According to hybrid DFT (HSE06), the calcium–vacancy complex (Ca_Al–V_N) in 2H-AlN (charge +1, spin 1/2, about Cs symmetry, nucleus: N with 4 Al at 1.82 to 1.90 Å, 1.82 Å from the atom with the most spin, mean of 2 alike) has a ¹⁴N isotropic hyperfine coupling constant of 6.50 MHz, an axial part b of the ¹⁴N hyperfine interaction (A∥ = a_iso + 2b) of 1.67 MHz, a CQ(¹⁴N) of 0.17 MHz, a quadrupole asymmetry parameter of 0.86, a Voronoi spin population of the atom of 0.033 electrons and a s-projected spin magnetization within the atom's PAW sphere of 0.003 electrons.
According to DD-PBE0 on HSE06 geometries, a platinum-on-gallium substitution (Pt_Ga) in wurtzite GaN (charge -1, spin 1, about C3v symmetry, nucleus: N with 3 Ga at 1.90 Å and 1 Pt at 2.09 Å, 2.09 Å from the atom with the most spin) has a ¹⁴N isotropic hyperfine coupling constant of -0.18 MHz, an axial part b of the ¹⁴N hyperfine interaction (A∥ = a_iso + 2b) of -1.61 MHz, a CQ(¹⁴N) of -0.49 MHz and a Voronoi spin population of the atom of 0.076 electrons.